We ran r2SCAN meta-GGA on InAs4Al2N7 (R3m) (on the lattice of InGa4Al2N7) and found that its D(E) averaged from about 0.4 eV below to about 0.4 eV above EF is 0.257 states/eV per atom. When intermetallic CoFeAl (No. 107) is calculated with revTPSS, the D(E) averaged from about 0.2 eV below to about 0.2 eV above EF is 0.625 states/eV per atom, the mean Fermi speed is 3.650 10⁵ m/s, the spin polarization near the Fermi level is -30.57 % and the largest on-site spin moment is 2.264 Bohr magnetons. When manganese iron germanide (MnFeGe2) (No. 123) is calculated with N12, the total magnetic moment per atom is 0.14 μ_B/atom. When MgCdO2 (Pmmn) is calculated with HSE06 hybrid DFT, the calculated band gap is 2.50 eV.